Calculated properties

ωB97M-V/SMD//B3LYP-D4 predicts that the first transition state in the aqueous oxidation of the Ge-Sn bond of GeF3-SnH3 (a cluster model of GeSn) by H2O2 (3 further explicit waters, etchant at 1 mol/L, multistep oxidation; at this point: Sn-O forms) (remark: the vibrations don't confirm a saddle) has a Ge-Sn Wiberg bond order (bond to the leaving group) of 0.79, an intrinsic atomic orbital charge on the central Ge of 1.36 e and an intrinsic atomic orbital charge on the leaving Sn of 0.68 e. ωB97M-V/SMD//B3LYP-D4 predicts that the first intermediate in the aqueous oxidation of the Ge-Sn bond of GeF3-SnH3 (a cluster model of GeSn) by peracetic acid (3 further explicit waters, etchant at 1 mol/L, multistep oxidation; at this point: with the bond whole) has a Ge-Sn Wiberg bond order (bond to the leaving group) of 0.46, an intrinsic atomic orbital charge on the central Ge of 1.18 e and an intrinsic atomic orbital charge on the leaving Sn of 0.85 e. ωB97M-V/SMD//B3LYP-D4 predicts that the first intermediate for Ge-Sn bond breaking with aqueous HF2⁻ as the etching species (GeSn represented by the Ge(OH)3-SnH3 cluster) (3 further explicit waters, etchant at 1 mol/L, associative path; at this point: adduct) has a Ge-Sn Wiberg bond order (bond to the leaving group) of 0.87, an intrinsic atomic orbital charge on the central Ge of 1.29 e, an intrinsic atomic orbital charge on the leaving Sn of 0.50 e and a Ge-F Wiberg bond order (new bond) of 0.41. ωB97M-V/SMD//B3LYP-D4 gives the first transition state in the aqueous cleavage of the Ge-Sn bond of Ge(OH)3-SnH3 (a cluster model of GeSn) by water (3 further explicit waters, in pure water, associative path; at this point: Ge-O forms and 2 H transfers) a Ge-Sn Wiberg bond order (bond to the leaving group) of 0.87, an intrinsic atomic orbital charge on the central Ge of 1.25 e, an intrinsic atomic orbital charge on the leaving Sn of 0.51 e and a Ge-O Wiberg bond order (forming bond) of 0.46. ωB97M-V/SMD//B3LYP-D4 gives the first saddle point along the Ge–Sn bond-breaking path for GeF3-SnH3 (GeSn cluster model) + H2O in the aqueous phase (3 further explicit waters, in pure water, associative path; at this point: 2 Ge-O bonds form) a Ge-Sn Wiberg bond order (bond to the leaving group) of 0.85, an intrinsic atomic orbital charge on the central Ge of 1.33 e and an intrinsic atomic orbital charge on the leaving Sn of 0.62 e. ωB97M-V/SMD//B3LYP-D4 gives the second transition state (TS2) in the mechanism by which HF cleaves the Ge–Sn bond of Ge(OH)3-SnH3 (a cluster representing GeSn) in water (3 further explicit waters, etchant at 1 mol/L, associative path; at this point: Ge-Sn breaks) (remark: the vibrations don't confirm a saddle) a Ge-Sn Wiberg bond order (bond to the leaving group) of 0.08, an intrinsic atomic orbital charge on the central Ge of 1.84 e and an intrinsic atomic orbital charge on the leaving Sn of -0.17 e. ωB97M-V/SMD//B3LYP-D4 predicts that the first transition state of Ge-Sn bond breaking in the aqueous etching of GeSn by HF (modeled with the GeH3-SnH3 cluster) (3 further explicit waters, etchant at 1 mol/L, direct path with no adduct; at this point: Ge-F forms, Ge-Sn breaks and 2 H transfers) has a Ge-Sn Wiberg bond order (bond to the leaving group) of 0.06, an intrinsic atomic orbital charge on the central Ge of 0.86 e, an intrinsic atomic orbital charge on the leaving Sn of -0.21 e and a Ge-F Wiberg bond order (forming bond) of 0.55. ωB97M-V/SMD//B3LYP-D4 predicts that the first intermediate for Ge-Sn bond breaking with aqueous HF2⁻ as the etching species (GeSn represented by the GeF3-SnH3 cluster) (3 further explicit waters, etchant at 1 mol/L, associative path; at this point: adduct) has a Ge-Sn Wiberg bond order (bond to the leaving group) of 0.86, an intrinsic atomic orbital charge on the central Ge of 1.38 e and an intrinsic atomic orbital charge on the leaving Sn of 0.58 e. ωB97M-V/SMD//B3LYP-D4 predicts that the first transition state of Ge-Sn bond breaking in the aqueous etching of GeSn by HF (modeled with the GeH2(OH)-SnH3 cluster) (3 further explicit waters, etchant at 1 mol/L, associative path; at this point: Ge-F forms and 4 H transfers) has a Ge-Sn Wiberg bond order (bond to the leaving group) of 0.94, an intrinsic atomic orbital charge on the central Ge of 0.61 e, an intrinsic atomic orbital charge on the leaving Sn of 0.52 e and a Ge-F Wiberg bond order (forming bond) of 0.26.